Simulation summary

DFT (r2SCAN) run on Cr6Rh5Pt in Immm finished: enthalpy of formation = -0.21 eV per atom
DFT (r2SCAN) run on Ba8Si6Bi in Pbcn finished: centroid of the occupied Bi 6p PDOS (E_F = 0) = -1.92 eV
DFT (r2SCAN) run on ScNb2Mn3 in P4/mmm finished: Sc atomic magnetic moment μ(Sc) = -0.23 Bohr magnetons, Nb atomic magnetic moment μ(Nb) = -1.00 Bohr magnetons
r²SCAN+rVV10 run on Cs2CuAmCl6 in Fm-3m finished: Re(ε) at 633 nm = 3.1, ε_2 at 633 nm = 0.01